Computed values

Calculations on a surface Mo atom (bonded to H and 10 Mo, and to As of the adsorbate; level with the adsorbate-free surface's top heavy atom) beside reacted AsH3 (split into As (on Mo) and 3 × H (on Mo)) on pristine molybdenum (110) substrate (surface coverage 0.89 nm⁻²) with r²SCAN+rVV10 (remark: other products may be lower) yield an internuclear distance of the molybdenum-hydrogen bond of 2.01 Å, a d$_{min}$(Mo–Mo) of 2.68 Å, a length of the longest molybdenum–molybdenum bond of 3.28 Å and a Mo–As(ads) bond length of 2.50 Å.